r2SCAN run on NiSi in Pnma, MnP-type structure, axes b < a < c, in tension along [011], other stresses relaxed (remark: the structure may change to another form before the highest stress) finished: distance between the Ni-Ni neighbours that the load stretches most (at 15% tensile strain) = 3.473 Å, distance between the Ni-Ni neighbours that the load stretches most (at 17.5% tensile strain) = 3.590 Å, distance between the Ni-Ni neighbours that the load stretches most (at 18.8% tensile strain) = 3.649 Å, distance between the Ni-Ni neighbours that the load stretches most (at 19.4% tensile strain) = 3.680 Å
RPBE//r²SCAN+rVV10 run on amorphous InGaZnO4 with an areal OH density of 6.9 groups/nm², reaction O-GaEt2* + H2O → O-GaEt(OH)* + C2H6 (co-reactant's ligand exchange; following O-H* + GaEt3 → O-GaEt2* + C2H6; the grafted Ga is bonded to two O of the surface), slab model with a 1.16 nm² lateral cell (remark: not checked against measurements; one patch of a glass that a learned potential made; other bonds change too) finished: adsorption energy before reaction (negative if bound) = -0.20 eV
r²SCAN+rVV10 run on an As dangling bond (backed by one As, one Ga and one In) near the interface of Al2O3 on As-terminated In0.5Ga0.5As(001), 1.4 Å into the In0.5Ga0.5As from interface 2, the lower As-terminated (001) face of In0.5Ga0.5As against Al2O3, total charge 0, reaction: among the atoms of As• + HF, a step that breaks As-H and forms As-H (remark: one path at one site in one model; a more direct path may be much lower; more than one step, with one saddle converged; not checked against measurements) finished: energy of the transition state relative to the neutral dangling bond alone and HF in the gas = 0.32 eV
RPBE//rev-vdW-DF2 run on the reaction AlH(acac)* → AlH* + acac* on Al-terminated θ-CuAl2(001), acac: acetylacetonate (remark: this method puts whole depositions too far uphill; the surface itself rearranges) finished: reaction energy (each species adsorbed separately) = 0.19 eV